Simulation summary

When Mn$_{i}$ in HfZrO$_4$ (hafnium zirconium oxide) [P-1] (ordered alloy) is calculated with r²SCAN (remark: this charge state isn't settled), the Bader charge of the Mn atom (defect charge +1) is 0.98 e.